Within r2SCAN with HSE06 band edges, a chlorine dopant on an oxygen site in ordered Sr0.2Ca0.8O in C2/m, no. 12 (site 2c at 0 0 0.5, in the growth that favours it most) (remark: further charges may be stable) is found to have a formation energy with the Fermi level at midgap of 0.42 eV.
Within r²SCAN, a neutral O vacancy in ZrTi2O in Cmmm (O-rich) is found to have a ΔE_f of 6.40 eV.
Within r2SCAN with HSE06 band edges, defect chalcopyrite zinc thiogallate is found to have a p-type Fermi-level pinning energy relative to the valence band maximum of 1.15 eV and an n-type doping limit below the CBM of 0.76 eV.
A neutral Sr vacancy in tetragonal SrHfO3 in I4/mcm (Sr-rich) was studied in r²SCAN, where its ΔE_f equals 9.66 eV.
A (100) slab of Mn4OF6 in P42/nmc, no. 137 (Mn2OF2 termination above 2 F, from the bulk band edges) was studied in r2SCAN+U, where its CBM depth below vacuum equals 2.25 eV.
Within HSE06, a tellurium-site vacancy in ZnBe3Te4 in P-43m, no. 215 (remark: further charges may be stable) is found to have a (0/2+) level relative to the valence band maximum of 1.04 eV, a (0/2+) level's depth below the conduction band minimum of 1.67 eV, a (−/0) level relative to the valence band maximum of 1.81 eV, a (−/0) level's depth below the conduction band minimum of 0.90 eV, a (2−/−) level relative to the valence band maximum of 2.32 eV and a (2−/−) level's depth below the conduction band minimum of 0.39 eV.
Within r²SCAN, a (100) slab of Heusler Pd2HfAl (half a plane of Pd termination above HfAl) is found to have a γ_surf of 2.01 J/m².
Tm on In's site in BaIn2Se4 in Fddd (site 32h at 0.09 0.3 0.25) was studied in r2SCAN+rVV10 with HSE06 band edges (remark: 4f levels left out), where its (2−/0) level relative to the valence band maximum equals 2.58 eV and its (2−/0) level's depth below the conduction band minimum equals 0.09 eV.
Within r²SCAN, a neutral V vacancy in V3SiC in Cmcm (site 4c at 0 0.05 0.25, V-rich) is found to have a ΔE_f of 3.13 eV.
Interstitial copper in ErCuS2 in Pnma, no. 62 (in the growth that favours it most) was studied in r2SCAN with HSE06 band edges (remark: further charges may be stable), where its formation energy with the Fermi level at midgap equals 0.69 eV.
A (010) slab of NpI3 (neptunium triiodide) in Cmcm, no. 63 (I termination above 2 I) was studied in r2SCAN+rVV10, where its calculated surface band gap equals 1.55 eV.
Within r2SCAN+U, a (01-1) slab of BaTi10O20 in P-1, no. 2 (Ba termination above 5 O, from the bulk band edges) is found to have a CBM depth below vacuum of 3.32 eV.